Within r2SCAN+U, LiCoCrO4 (C2/c) is found to have a m_e*[100] of 2.4 m_e, a m_e* along b of 2.5 m_e and an effective electron mass along c* of 16 m_e. C13H14ClNO2S2 (P2_1) was studied in r2SCAN+rVV10, where its m_e* along b equals 6.0 m_e, its m_e* (5° from [001]) equals 14 m_e and its m_e* at 5° from the (100) plane normal equals 39 m_e. Within r2SCAN+rVV10, BiSI (P21/m) is found to have a m_e* along b of 0.21 m_e, an effective mass of electrons at an angle of 13° to the crystallographic a axis of 0.28 m_e and a m_e* at 13° from the ab-plane normal of 1.4 m_e. Ga3O3N (P1) was studied in DFT-r2SCAN, where its electron effective mass along a direction 8° from [1−1−1] equals 0.27 m_e and its effective mass of electrons in the plane perpendicular to that direction equals 0.28 m_e. Na2MnGaS4 (I-4) was studied in DFT-r2SCAN, where its electron effective mass in the ab plane equals 20 m_e and its electron m* (∥ c) equals 16 m_e. KLi2AcBi2 (P-3m1) was studied in r2SCAN+rVV10, where its electron effective mass in the ab plane equals 0.49 m_e and its electron m* (∥ c) equals 1.7 m_e. Within DFT-r2SCAN, Cs2Cu2F7 (C2/m) is found to have a m_e* along b of 20 m_e and a m_e* at 2° from the (100) plane normal of 23 m_e. Within DFT-r2SCAN, Pr2NCl3 (Ibam) is found to have a m_e*[100] of 0.56 m_e, an electron m* (∥ c) of 2.4 m_e and a m_e* along b of 2.6 m_e.